DFT results

According to PET-OMat-S (machine-learned potential), orthorhombic ZrSi (space group Cmmm) has a formation energy per atom of -0.56 eV per atom. As measured, ZrSi (phase not stated) has a formation enthalpy of -154.9 kJ/mol.